## TiCoNi2 (P4/mmm)
r2SCAN meta-GGA results
absorptive part of the interband relative permittivity at 0.5 eV: 22
absorptive part of the interband relative permittivity at 0.75 eV: 23
absorptive part of the interband relative permittivity at 1 eV: 25
absorptive part of the interband relative permittivity at 1.25 eV: 33
absorptive part of the interband relative permittivity at 1.5 eV: 40
absorptive part of the interband relative permittivity at 2 eV: 59

## Y2Pd2Sn (Cmmm)
r2SCAN meta-GGA results
elastic constant C44: 29.3 GPa
elastic constant C55: 40.3 GPa
elastic constant C66: 42.0 GPa

## CsRbTlBi (Imm2)
r2SCAN+rVV10 results
cell volume per atom: 43 Å^3/atom

## Fe15Si (Pm-3m)
r2SCAN meta-GGA results
volume-normalised absorption cross-section of a small spherical particle in water over 400–700 nm: 15 μm²/μm³
volume-normalised absorption cross-section of a small spherical particle in water over 700–1350 nm: 5.6 μm²/μm³

## (C4H6O2N2)(C2H2O4)·2H2O (P-1)
r2SCAN+rVV10 results
formation energy: -0.8 eV per atom

## delafossite AgFeO2 (R-3m)
r2SCAN+U results
ratio of bulk to shear moduli (K/G): 3.65
longitudinal elastic wave velocity (v_l): 5.58 km s⁻¹
transverse sound velocity: 2.50 km s⁻¹
average speed of sound: 2.82 km s⁻¹
Debye temp.: 362 K
κ_ph,min: 1.1 W m-1 K-1

## ZrMnC (P-62m)
r2SCAN meta-GGA results
remark: metallic, and in good metals electrons carry most of the heat
ratio of bulk to shear moduli (K/G): 1.93
longitudinal elastic wave velocity (v_l): 6.57 km s⁻¹
transverse sound velocity: 3.64 km s⁻¹
average speed of sound: 4.05 km s⁻¹
Debye temp.: 523 K
κ_ph,min: 1.4 W m-1 K-1

## NaCoInF6 (P-31c)
r2SCAN+U results
cell volume per atom: 14 Å^3/atom

## ScNb2Al4 (I4/mmm)
r2SCAN meta-GGA results
bulk elastic modulus: 124 GPa

## NiRh5Zn6 (Immm)
r2SCAN meta-GGA results
formation energy: -0.4 eV per atom

## Hf3Ni4Bi4 (I-42m)
r2SCAN shifted to the HSE06 gap results
long-wavelength limit of the optical refractive index n_∞: 4.45
high-frequency relative permittivity: 19.8
refractive index at 589 nm: 5.34
static electronic birefringence: 0.064
birefringence at 589 nm: 0.479
direct absorption onset at α = 1 μm⁻¹: 1.23 eV

## ScCu4Ga2 (R-3m)
r2SCAN meta-GGA results
Sc 3d orbital occupancy per atom: 1.9
barycentre of the filled part of the Sc 3d band referenced to the Fermi energy: -1.82 eV
Cu 3d orbital occupancy per atom: 9.7
barycentre of the filled part of the Cu 3d band referenced to the Fermi energy: -3.32 eV
Ga 4s orbital occupancy per atom: 1.4
barycentre of the filled part of the Ga 4s band referenced to the Fermi energy: -6.84 eV